Calculated properties

clean Cu(111) surface, bis(cyclopentadienyl)ruthenium adsorbed on a full inhibitor layer of butanethiol (bound by BuSH → C4H9S* + ½ H2; 6.1 per nm²), 1.48 nm² cell | transition-state theory on optB88-vdW//r²SCAN+rVV10 (remark: not checked against measurements; with estimated vibrations) | log10 of the first-order rate constant for molecular desorption in s⁻¹ at 150 °C 11.4 | log10 of the first-order rate constant for molecular desorption in s⁻¹ at 250 °C 12.3 | log10 of the first-order rate constant for molecular desorption in s⁻¹ at 350 °C 13.0
gas-phase reaction Al(CH3CH(CH3)O)(CH3)2 → Al(CH3CHO)(CH3)2 + CH3 | rev-vdW-DF2//PBE0-D3(BJ) (remark: not checked against measurements) | ΔH_rxn at 298 K 342.4 kJ/mol
Mo(110) with Co in a quarter of its top layer | r²SCAN+rVV10 (remark: the added element's arrangement is assumed) | vacuum work function 4.6 eV
Ti–As pair (neutral atoms, isolated), lowest electronic state found, relative to the separate atoms | scalar-relativistic r²SCAN (remark: not checked against measurements) | energy relative to the separated atoms at R = 0.6 Å 686.3 eV | energy relative to the separated atoms at R = 0.7 Å 414.2 eV | energy relative to the separated atoms at R = 0.8 Å 262.9 eV
Rh(211) with adsorbed CCHCHCHCHO | RPBE//rev-vdW-DF2 (remark: the same calculation in rev-vdW-DF2 missed its lab check) | formation energy relative to CH4(g), H2O(g) and H2(g) 6.50 eV
an adatom of I on free-standing monolayer h-BN | dielectric-dependent range-separated hybrid r²SCAN | favoured charge state q for E_F in the middle of the gap 0.00 e | maximum stable charge state 1 e | lowest thermodynamically stable charge state -1 e
monoclinic (P21/c) Hf0.5Zr0.5O2 with Bi on 18.8% of the cation sites and compensating vacancies on 4.69% of the O sites, stress-free, one quasi-random Hf13Zr13Bi6O61 cell | GGA-PBEsol (remark: not checked against measurements) | shortest axis of the pseudocubic unit cell 5.209 angstrom | b_pc (a_pc ≤ b_pc ≤ c_pc) 5.229 angstrom | maximum pseudocubic lattice parameter 5.397 angstrom
an isolated pair of neutral Ga and Se atoms, lowest electronic state found, relative to the separate atoms | scalar-relativistic LDA (remark: not checked against measurements) | energy relative to the separated atoms at R = 0.25 Å 10666.6 eV | energy relative to the separated atoms at R = 0.3 Å 6987.5 eV | energy relative to the separated atoms at R = 0.35 Å 4614.9 eV | energy relative to the separated atoms at R = 0.4 Å 3188.6 eV | energy relative to the separated atoms at R = 0.45 Å 2287.7 eV | energy relative to the separated atoms at R = 0.5 Å 1664.3 eV
V_O near the Si4O5N2/Si(001) interface, 2.8 Å into the amorphous Si4O5N2 from interface 1, at a site bonded to 2 Si | HSE (remark: one site in one model; this method missed its lab check) | one third of the trace of the 29Si hyperfine tensor A, atom with the most spin, charge state +1 -980.7 MHz
bare AlN(11-20), reaction AlCH3(g) → AlCH3* (adsorption of a growth species), 1.07 nm² cell | rev-vdW-DF2//r²SCAN+rVV10 (remark: not checked against measurements) | adsorption energy (negative if bound) -2.82 eV
Pca21-phase Hf0.5Zr0.5O2 with aluminum on 6.25% of its cation sites, 1.56% of its O sites vacant to compensate and a further 3.12% vacant without compensation, stress-free, one quasi-random Hf15Zr15Al2O61 cell, uniform polarization reversal through the tetragonal structure | r²SCAN (remark: the same calculation in r2SCAN+rVV10 missed its lab check; real films switch at far lower fields) | intrinsic coercive field for forward switching, from the steepest slope of the energy path 20.1 MV/cm | theoretical intrinsic coercivity from the steepest slope of the polarization-reversal path, backward 10.4 MV/cm
a-TiO2 with an OH site density of 4.1 sites/nm², MoO2Cl2 adsorbed on a full inhibitor layer of bis(dimethylamino)dimethylsilane (bound by SiMe2(NMe2)2 + H* → SiC4H12N* + C2H7N; 2.0 per nm²), 1.46 nm² cell, gas at 10 Pa | transition-state theory on optB88-vdW//r²SCAN+rVV10 (remark: not checked against measurements; one patch of a glass that a learned potential made; with estimated vibrations) | log10 of the equilibrium fractional coverage of the molecular (non-dissociated) precursor state at 400 °C, ignoring its reactions -4.2
oxygen interstitial (O_i) in amorphous Ga-Zn oxide with Ga:Zn = 2:1, at a site where it rests at charge 0 as a peroxide ion, with O bonded to Ga at 1.90 Å, Zn at 2.15 Å, Zn at 2.31 Å, and O bonded to Zn at 2.01 Å, Zn at 2.04 Å | HSE06 (relaxed in HSE06) (remark: a learned potential made the glass; not checked against measurements, and a related check on crystals missed; the RPA puts such levels lower in energy; one site in one model) | E_CBM - E(0/2−) 1.59 eV
B-Ta2O5 (space group C2/c, no. 15), Li-for-Ta substitution | DD-RSH-CAM (remark: this charge state isn't settled) | shortest Li–O bond length, q = +2 1.86 angstrom | off-center displacement of Li (charge state +2) 0.62 angstrom | shortest Li–O bond length, q = +1 1.82 angstrom | off-center displacement of Li (charge state +1) 0.70 angstrom | shortest Li–O bond length, q = 0 1.82 angstrom | off-center displacement of Li (charge state 0) 0.70 angstrom
EI fragmentation VO(NH2) + e⁻ → [NH2]⁺ + VO + 2e⁻ (gas phase) | CCSD(T)//ωB97X-D3(BJ) (remark: not checked against measurements; some of this molecule's thresholds have a large triples correction) | thermodynamic energy threshold E_thr at 0 K 14.53 eV
gas-phase reaction W(NtBu)2(OiPr)2 → W(NtBu)2(OH)(OiPr) + propene | PBE0-D3(BJ) (remark: not checked against measurements) | heat of reaction at 298 K (ΔH, negative if exothermic) 81.6 kJ/mol | molar reaction entropy Δ_rS_m at 298 K and 1 bar 189 J/(mol K)